Simulation summary

Formula	Symmetry	Method	Average volume per atom [A^3/atom]
Sc₄PtAg₂Ga	R3̄m	PET-OMat-S (machine-learned potential)	19.3
In₂PdHg₂Cl₈	C2/m	r2SCAN+rVV10	26.0